We ran r2SCAN ΔSCF on r2SCAN+rVV10 geometries on a Ta atom (bonded to 5 Cl, and to O of the surface) of intact adsorbed TaCl5 on OH- and NH-covered beta-phase Si₃N₄(0001) (6.0 and 6.0 per nm², respectively) (coverage 0.67 × 10¹⁴ cm⁻²) (remark: its lab check passed, but had no case like this; the surface is metastable, as it has a lower form; its calibration, in a metal, may not carry over; a bond of the surface opens; less sure, as electrons probably drifted into a level that the hole pulls down; less sure for a transition metal in a compound) and found that its EB(Ta 4f7/2) (adsorbate-free surface E_vac = 0, calibrated to one experimental line) is 32.29 eV.

We ran r2SCAN ΔSCF on r2SCAN+rVV10 geometries on a surface Ta atom (bonded to 10 Ta, and to N of the adsorbate; level with the adsorbate-free surface's top heavy atom; one of 3 alike) beside the adsorbed product of the step NH2* → NH* + H* (earlier: NH2 is adsorbed alone) on clean Ta(110) surface (coverage 0.81 × 10¹⁴ cm⁻²) (remark: the product may have lower forms) and found that its Ta 4f7/2 binding energy (referenced to the Fermi level, calibrated to one measured line) is 22.08 eV, its binding energy offset of the tantalum 4f7/2 photoemission peak from the substrate's own peak is 0.52 eV, its initial-state contribution to the Ta 4f7/2 core-level shift relative to the substrate peak is 0.53 eV and its ΔBE_final(Ta 4f7/2) vs. substrate peak is -0.01 eV.

We ran PBEsol ΔSCF on r2SCAN+rVV10 geometries on a Ta atom (bonded to 5 O, and to O of the surface) of intact adsorbed Ta(OEt)5 on hydroxylated α-Al2O3(0001), with 15.3 bridging OH per nm² (coverage 0.73 per nm²) (remark: its lab check passed, but had no case like this; its calibration, in a metal, may not carry over; less sure for a transition metal in a compound) and found that its EB(Ta 4f7/2) (adsorbate-free surface E_vac = 0, calibrated to one experimental line) is 30.00 eV.

When a surface Ta atom (bonded to 5 O, and to Cl of the adsorbate; 1.9 Å below the adsorbate-free surface's top heavy atom) beside reacted HCl (split into Cl (on Ta) and H (on O)) on amorphous Ta2O5 with 4.7 OH per nm² (coverage 0.79 per nm²) is calculated with PBEsol ΔSCF on r2SCAN+rVV10 geometries (remark: its lab check passed, but had no case like this; one small patch, and a learned potential made the glass; the surface is metastable, as it has a lower form; its calibration, in a metal, may not carry over; other products may be lower; less sure for a transition metal in a compound), the EB(Ta 4f7/2) (adsorbate-free surface E_vac = 0, calibrated to one experimental line) is 30.52 eV.